Computed values

crystal & symmetry & case & theory & remark & result \\
\hline
ZrSi2 & Cmcm & B(i) defect & r²SCAN & - & point-defect relaxation volume from a 216-site supercell calculation 3.5 Å^3; separation between the defect atom and its nearest Si neighbour 1.99 angstrom; Bader charge on the B point-defect atom -1.48 e \\
OsSi & Pm-3m & off-center C_Si & r²SCAN & - & point-defect relaxation volume from a 216-site supercell calculation 0.8 Å^3; separation between the defect atom and its nearest Si neighbour 1.81 angstrom; distance of the C defect atom from the centre of its site 1.49 angstrom; Bader charge on the C point-defect atom -1.48 e \\
4H-SiC & P63mc & interstitial W, in its lowest form at each charge & HSE & not checked against measurements & relaxation volume ΔV_rel of the +2 charge state, Fermi energy at the valence band edge 15.4 Å^3; relaxation volume of the defect with charge +2, electron chemical potential at the CBM 16.1 Å^3; dE_f/dε_∥ ((001) biaxial strain, tension positive, charge state +2, E_F = E_VBM) -464 meV/%; strain derivative of the defect formation energy for uniaxial stress along [100] (tensile strain positive), charge state +2, E_F at the VBM, minimum over defect orientations -191 meV/%; max ∂E_form/∂ε for [100] uniaxial stress, tension positive, maximum taken over orientations, charge state q = +2, ε_F = VBM -180 meV/% \\
VSi2 & P6222 & Vac(Si) defect & r²SCAN & - & point-defect relaxation volume from a 243-site supercell calculation -2.0 Å^3; separation between the vacancy center and the closest silicon atom 2.33 angstrom \\
cubic diamond (C) & - & (N(C)–N(C)) defect complex, charge-state-specific ground-state geometry & HSE & - & defect relaxation volume for q = 0 1.3 Å^3; dE_f/dε for biaxial strain in the (001) plane, tension positive, q = 0 -68 meV/%; minimum ∂E_form/∂ε over orientations, uniaxial tension along [110] with lateral relaxation, charge state 0 -157 meV/%; maximum ∂E_form/∂ε over orientations, uniaxial tension along [110] with lateral relaxation, charge state 0 90 meV/% \\
β-Ga2O3 & C2/m & Se on O's site, in its lowest form at each charge & DD-r2SCAN & not checked against measurements & defect relaxation volume for q = 0 15.1 Å^3; dE_f/dε for biaxial strain in the (001) plane, tension positive, q = 0 -177 meV/%; dE_f/dε (uniaxial stress ∥ [100], tensile ε > 0, q = 0) -20 meV/% \\
monoclinic HfO2 & - & V(O) defect, charge-state-specific ground-state geometry & HSE & not checked against measurements & relaxation volume ΔV_rel of the +1 charge state, Fermi energy at the valence band edge -1.5 Å^3; relaxation volume of the defect with charge +1, electron chemical potential at the CBM -1.5 Å^3 \\
fluorite-type CoSi2 & - & (Pt(Co)–V(Co)) defect complex, most stable configuration on the diffusion path & GGA-PBEsol & a rival form or path lies close; not checked against measurements & defect relaxation volume 4.1 Å^3 \\